{"compound": "Cr₃GaZn₂Se₈", "space_group": "R3̄m", "system": "at 300 K", "method": "r2SCAN meta-GGA", "100 × F_cubic/F_harmonic at classical thermal displacements": 17, "% of heat-carrying phonon scattering from 4ph processes": 6, "percent of lattice heat conduction due to interband phonon tunneling": 3}
{"compound": "Sr₄Te₃Se", "space_group": "P2/c", "system": "at 600 K", "method": "r2SCAN+rVV10", "100 × F_cubic/F_harmonic at classical thermal displacements": 27, "% of heat-carrying phonon scattering from 4ph processes": 17}
{"compound": "LaCrP₂O₈", "space_group": "P3̄", "system": "at 300 K", "method": "r2SCAN+U", "100 × F_cubic/F_harmonic at classical thermal displacements": 13, "% of heat-carrying phonon scattering from 4ph processes": 18, "percent of lattice heat conduction due to interband phonon tunneling": 18}
{"compound": "Ca3Si2As4", "space_group": "C2/c", "system": "at 600 K", "method": "r2SCAN meta-GGA", "100 × F_cubic/F_harmonic at classical thermal displacements": 27, "% of heat-carrying phonon scattering from 4ph processes": 12, "percent of lattice heat conduction due to interband phonon tunneling": 14}
{"compound": "PdMnY₂O₆", "space_group": "P2₁/c", "system": "at 300 K", "method": "r2SCAN+U", "100 × F_cubic/F_harmonic at classical thermal displacements": 16, "% of heat-carrying phonon scattering from 4ph processes": 7, "percent of lattice heat conduction due to interband phonon tunneling": 10}
{"compound": "YAg3P2S8", "space_group": "C2/c", "system": "at 300 K", "method": "r2SCAN meta-GGA", "100 × F_cubic/F_harmonic at classical thermal displacements": 18, "% of heat-carrying phonon scattering from 4ph processes": 17, "percent of lattice heat conduction due to interband phonon tunneling": 36}
{"compound": "SnRb₂O₂", "space_group": "P2₁2₁2₁", "system": "at 300 K", "method": "r2SCAN meta-GGA", "100 × F_cubic/F_harmonic at classical thermal displacements": 25, "% of heat-carrying phonon scattering from 4ph processes": 16, "percent of lattice heat conduction due to interband phonon tunneling": 23}
{"compound": "1T-PtS2", "space_group": "P-3m1", "system": "at 300 K", "method": "r2SCAN+rVV10", "100 × F_cubic/F_harmonic at classical thermal displacements": 12, "% of heat-carrying phonon scattering from 4ph processes": 4, "percent of lattice heat conduction due to interband phonon tunneling": 0.00}
{"compound": "ZnO", "space_group": "P6₃mc", "system": "at 300 K", "method": "r2SCAN meta-GGA", "100 × F_cubic/F_harmonic at classical thermal displacements": 22, "% of heat-carrying phonon scattering from 4ph processes": 13, "percent of lattice heat conduction due to interband phonon tunneling": 2}
{"compound": "HfMnCuS₄", "space_group": "Imma", "system": "at 300 K", "method": "r2SCAN meta-GGA", "100 × F_cubic/F_harmonic at classical thermal displacements": 21, "% of heat-carrying phonon scattering from 4ph processes": 11, "percent of lattice heat conduction due to interband phonon tunneling": 6}
{"compound": "SrLa2Se4", "space_group": "I-42d", "system": "at 300 K", "method": "r2SCAN+rVV10", "100 × F_cubic/F_harmonic at classical thermal displacements": 16, "% of heat-carrying phonon scattering from 4ph processes": 7, "percent of lattice heat conduction due to interband phonon tunneling": 12}
{"compound": "Cr₄MnMgSe₈", "space_group": "F4̄3m", "system": "at 300 K", "method": "r2SCAN meta-GGA", "100 × F_cubic/F_harmonic at classical thermal displacements": 17, "% of heat-carrying phonon scattering from 4ph processes": 5, "percent of lattice heat conduction due to interband phonon tunneling": 2}
{"compound": "2H-WSe₂", "system": "at 600 K", "method": "r2SCAN+rVV10", "100 × F_cubic/F_harmonic at classical thermal displacements": 17, "% of heat-carrying phonon scattering from 4ph processes": 5, "percent of lattice heat conduction due to interband phonon tunneling": 0.00}
{"compound": "VCrSrO₅", "space_group": "C2/c", "system": "at 600 K", "method": "r2SCAN+U", "100 × F_cubic/F_harmonic at classical thermal displacements": 22, "% of heat-carrying phonon scattering from 4ph processes": 13, "percent of lattice heat conduction due to interband phonon tunneling": 24}
{"compound": "NbTaCu₆S₈", "space_group": "P4̄m2", "system": "at 600 K", "method": "r2SCAN meta-GGA", "100 × F_cubic/F_harmonic at classical thermal displacements": 26, "% of heat-carrying phonon scattering from 4ph processes": 18, "percent of lattice heat conduction due to interband phonon tunneling": 8}
{"compound": "RhCaSr₂O₆", "space_group": "P2₁/c", "system": "at 600 K", "method": "r2SCAN meta-GGA", "100 × F_cubic/F_harmonic at classical thermal displacements": 23, "% of heat-carrying phonon scattering from 4ph processes": 16, "percent of lattice heat conduction due to interband phonon tunneling": 37}